With r2SCAN+rVV10, we obtain for the etch step (*Ge)SiH2(OH) + H2O(g) → *GeH + SiH2(OH)2(g) (H2O breaking the last Si-Ge back bond) on Ge(111) surface with each topmost Ge atom bonded to one H atom (1.25 nm² surface cell) a Δμ⊥ per cell (initial surface → TS, outward positive) of 0.47 e Å, a charge q on the reacting Ge at the TS geometry by Hirshfeld partitioning of -0.08 e, a charge q on the reacting Si at the TS geometry by Hirshfeld partitioning of 0.41 e, a charge q on the reacting O at the TS geometry by Hirshfeld partitioning of -0.11 e, a charge q on the reacting H at the TS geometry by Hirshfeld partitioning of 0.13 e and an outward surface dipole change per cell from before to after the step, with any gas-phase product removed of 0.11 e Å.